Simulation summary

r2SCAN+rVV10 gives SiCl4 on clean GaP(110) (undissociated, 0.80 molecules/nm²) (remark: at best metastable, as a reacted form is lower in r2SCAN+rVV10) a nearest nonbonded approach of adsorbate Cl to surface Ga of 3.03 Å and a largest adsorption-induced change in Si-Cl bond length of 0.017 Å.